[HISS] H_i near the SiO2/4H-SiC(1-100) interface, 5.6 Å into the amorphous SiO2 from interface 2, bonded to 1 O at charge +1, bonded to 1 Si at charge -1 (remark: one site in one model; the same calculation in HSE06 missed its lab check): defect level (+1/-1) above EV of 4H-SiC = 2.60 eV